{"compound": "RaNb8O14 (radium niobium oxide)", "space_group": "Pbam", "method": "r²SCAN", "volume [Å³ per atom]": 13}
{"compound": "Ca3Cr2Si4O14", "space_group": "C2/c", "method": "r²SCAN", "volume [Å³ per atom]": 12}